compound  space group  case  functional  volume [Å^3/atom]
Ru2Sn3Pb  Fmm2  -  HSE12  20
Cd2YPt  Cmcm  -  PBEsol  21
Sn5Zn2Se3Te4  Imm2  -  PET-MAD-S 1.6 (machine-learned potential)  29
NaSrHgBi  F-43m  -4.5% biaxial strain parallel to (001)  PBEsol  28